{"compound": "amorphous InGaZnO4 cooled from the melt at 270 K/ps", "system": "Ga atom (bonded to 4 O; 3.54 Å from the defect) at an O vacancy holding one H (charge -1; as H on metal; the missing O was bonded to 2 In and 1 Ga; nearest metals Ga at 1.6 Å, In at 2.1 Å, In at 2.7 Å, Ga at 3.5 Å and Ga at 3.6 Å)", "method": "LAK on r²SCAN geometries", "remark": "such values missed their lab check; a learned potential made the glass; it may ionize in a larger cell; metals trap two of the electrons, and in HSE06 such forms are almost never as stable as charge +1; the sign means little, as η is near 1", "quadrupole coupling C_Q of ⁷¹Ga [MHz]": 15.3}